Computed values

With HSE06, we obtain for Cu2B2S3Se (Pc, monoclinic) ([100] axis strained uniaxially by -1.5%) a lowest photon energy hν with α ≥ 10 μm⁻¹ of 3.747 eV, a spectral reflectance at 589 nm of 23.37 %, a refractive index at 589 nm of 2.872, an extinction coefficient κ (λ = 589 nm) of 0.000, a refractive index at 193 nm of 2.122 and an extinction coefficient κ (λ = 193 nm) of 1.536. With TASK, we obtain for BaCaGeS4 (P21/m) a lowest photon energy hν with α ≥ 10 μm⁻¹ of 4.660 eV, a spectral reflectance at 589 nm of 13.10 %, a refractive index at 589 nm of 2.135, an extinction coefficient κ (λ = 589 nm) of 0.000, a refractive index at 193 nm of 2.778 and an extinction coefficient κ (λ = 193 nm) of 1.044. Calculations on barium fluorosilicate (R-3, rhombohedral) with HSE06 yield a lowest photon energy hν with α ≥ 10 μm⁻¹ of 10.89 eV, a spectral reflectance at 589 nm of 2.547 %, a refractive index at 589 nm of 1.380, an extinction coefficient κ (λ = 589 nm) of 0.000, a refractive index at 193 nm of 1.429 and an extinction coefficient κ (λ = 193 nm) of 0.000. With SOGGA11, we obtain for selenium trioxide (P-42_1c, tetragonal) a lowest photon energy hν with α ≥ 10 μm⁻¹ of 3.671 eV, a spectral reflectance at 589 nm of 11.74 %, a refractive index at 589 nm of 2.042, an extinction coefficient κ (λ = 589 nm) of 0.000, a refractive index at 193 nm of 2.409 and an extinction coefficient κ (λ = 193 nm) of 0.618. With r2SCAN+D3(BJ), we obtain for ordered Ga0.5Al0.5Se (P-6m2, hexagonal) ((0001) biaxial strain, ε_∥ = -3%, ε_⊥ = 0) a lowest photon energy hν with α ≥ 10 μm⁻¹ of 3.112 eV, a spectral reflectance at 589 nm of 24.10 %, a refractive index at 589 nm of 2.929, an extinction coefficient κ (λ = 589 nm) of 0.000, a refractive index at 193 nm of 2.055 and an extinction coefficient κ (λ = 193 nm) of 2.295. Calculations on ordered Mg0.8Zn0.2Se (R-3m, rhombohedral) with N12 yield a lowest photon energy hν with α ≥ 10 μm⁻¹ of 2.910 eV, a spectral reflectance at 589 nm of 27.86 %, a refractive index at 589 nm of 3.235, an extinction coefficient κ (λ = 589 nm) of 0.053, a refractive index at 193 nm of 2.189 and an extinction coefficient κ (λ = 193 nm) of 2.254. With HSE06, we obtain for AlRbS2 (Immm, orthorhombic) a lowest photon energy hν with α ≥ 10 μm⁻¹ of 5.516 eV, a spectral reflectance at 589 nm of 9.398 %, a refractive index at 589 nm of 1.884, an extinction coefficient κ (λ = 589 nm) of 0.000, a refractive index at 193 nm of 2.753 and an extinction coefficient κ (λ = 193 nm) of 0.643. Calculations on POCl3 (Pmn2_1, orthorhombic) (under an applied pressure of 4.5 GPa) with B3LYP yield a lowest photon energy hν with α ≥ 10 μm⁻¹ of 7.035 eV, a spectral reflectance at 589 nm of 7.348 %, a refractive index at 589 nm of 1.744, an extinction coefficient κ (λ = 589 nm) of 0.000, a refractive index at 193 nm of 2.035 and an extinction coefficient κ (λ = 193 nm) of 0.000. With HSE06, we obtain for FeK2FCl4 (P4/mmm, tetragonal) (remark: not the ground state) a lowest photon energy hν with α ≥ 10 μm⁻¹ of 3.681 eV, a spectral reflectance at 589 nm of 7.162 %, a refractive index at 589 nm of 1.731, an extinction coefficient κ (λ = 589 nm) of 0.000, a refractive index at 193 nm of 1.403 and an extinction coefficient κ (λ = 193 nm) of 0.265. With TASK, we obtain for CdPb3Se4 (Amm2, orthorhombic) (under an applied pressure of 3 GPa) a lowest photon energy hν with α ≥ 10 μm⁻¹ of 2.280 eV, a spectral reflectance at 589 nm of 38.54 %, a refractive index at 589 nm of 4.266, a refractive index at 193 nm of 1.245 and an extinction coefficient κ (λ = 193 nm) of 2.050. Calculations on CuAg3S2 (I4_1/a, tetragonal) with GGA-PBEsol yield a lowest photon energy hν with α ≥ 10 μm⁻¹ of 1.685 eV, a spectral reflectance at 589 nm of 41.62 %, a refractive index at 589 nm of 4.135, an extinction coefficient κ (λ = 589 nm) of 1.402, a refractive index at 193 nm of 1.731 and an extinction coefficient κ (λ = 193 nm) of 1.730. With GGA-PBEsol, we obtain for ZrSeTe (I2_12_12_1, orthorhombic) ([010] axis strained uniaxially by +1%) a lowest photon energy hν with α ≥ 10 μm⁻¹ of 1.545 eV, a spectral reflectance at 589 nm of 38.32 %, a refractive index at 589 nm of 3.773, an extinction coefficient κ (λ = 589 nm) of 1.298, a refractive index at 193 nm of 1.481 and an extinction coefficient κ (λ = 193 nm) of 1.251. Calculations on GaKC2O6 (R-3, rhombohedral) with HSE06 yield a lowest photon energy hν with α ≥ 10 μm⁻¹ of 6.872 eV, a spectral reflectance at 589 nm of 5.519 %, a refractive index at 589 nm of 1.614, an extinction coefficient κ (λ = 589 nm) of 0.000, a refractive index at 193 nm of 1.892 and an extinction coefficient κ (λ = 193 nm) of 0.002. With GGA-PBEsol, we obtain for Na2GeSSe2 (Cmc2_1, orthorhombic) a lowest photon energy hν with α ≥ 10 μm⁻¹ of 2.322 eV, a spectral reflectance at 589 nm of 22.70 %, a refractive index at 589 nm of 2.811, an extinction coefficient κ (λ = 589 nm) of 0.148, a refractive index at 193 nm of 1.968 and an extinction coefficient κ (λ = 193 nm) of 1.687. Calculations on RhCoAgF6 (P312, trigonal) with GGA-PBEsol yield a lowest photon energy hν with α ≥ 10 μm⁻¹ of 1.783 eV, a spectral reflectance at 589 nm of 11.97 %, a refractive index at 589 nm of 1.760, an extinction coefficient κ (λ = 589 nm) of 0.616 and a refractive index at 193 nm of 2.138. Experimentally, unstrained AgAlSe2 (chalcopyrite, I-42d) has a refractive index of 2.47. With r²SCAN, we obtain for chalcopyrite silver aluminium selenide ([001] axis strained uniaxially by -0.5%) a lowest photon energy hν with α ≥ 10 μm⁻¹ of 3.303 eV, a spectral reflectance at 589 nm of 21.80 %, a refractive index at 589 nm of 2.748, an extinction coefficient κ (λ = 589 nm) of 0.103, a refractive index at 193 nm of 2.476 and an extinction coefficient κ (λ = 193 nm) of 1.625.